Calculated properties

Task: estimate the DFT (PBEsol) result for AgCuPdSn (F4̄3m) (lattice fixed to that of AgCuNiSn).
Answer: electronic DOS in a window of about ±0.2 eV centered on the Fermi energy 0.295 states/eV per atom and avg. Fermi velocity vF 11.14 10⁵ m/s